When Sb substituting for Si at the coincidence interface of tetragonal MoSi2(110) with Ti(0001) (one solute atom per 0.71 nm², matched at 4:9 surface cells, rotated by 0.1°, Ti strained by 2.8% and 2.5%) is calculated with DFT (PBEsol) (remark: not checked against measurements; an idealized interface, with no sites tried inside the Ti; a lower structure may exist; a lower, rearranged form isn't counted), the energy of the solute at its most stable segregation site minus that on a substitutional site in bulk MoSi2 is -0.95 eV. We ran r2SCAN meta-GGA on copper substituted on an Mo site at the coincidence interface of tetragonal MoSi2(110) with Si-terminated 3C-polytype SiC(111) (substituting for Mo 3.4 Å from the interface plane, one solute atom per 0.71 nm², matched at 4:9 surface cells, rotated by 0.1°, SiC strained by -2% and -2.3%) (remark: not checked against measurements; an idealized interface, with no sites tried inside the SiC) and found that its segregation energy relative to a substitutional site in bulk MoSi2 (negative = favorable segregation) is -0.26 eV. We ran DFT (PBEsol) on Ru substituting for Mo at the (211) twin boundary in C11b MoSi2 (one solute atom per 0.85 nm²) (remark: not checked against measurements) and found that its energy of the solute at its most stable segregation site minus that on a substitutional site in bulk MoSi2 is -0.54 eV.